Computed values

[LDA] MoNaCs2F6 in Fm-3m, cubic: net magnetic moment = 0.3 μB per atom
[GGA-PBEsol] Ag5Ti3 in Amm2, orthorhombic: net magnetic moment = 0.3 μB per atom
[TM] TaFeF6 in Fm-3m, cubic, +2% uniaxial strain along [001], other dimensions held: net magnetic moment = 0.4 μB per atom
[r2SCAN+rVV10] Fe2CrCSn in P4/mmm, tetragonal, +3% uniaxial strain along [001]: net magnetic moment = 1.4 μB per atom
[LDA] Ni4PdCo in P2/m, monoclinic: net magnetic moment = 0.7 μB per atom
[LDA] HfVI6 in C2/m, +0.75% biaxial strain in the (0001) plane: net magnetic moment = 0.0 μB per atom
[HISS] GaMn in P213, cubic: net magnetic moment = 2.1 μB per atom
[HSE06] thortveitite-type Mn2As2O7 (remark: not the ground state): net magnetic moment = 0.9 μB per atom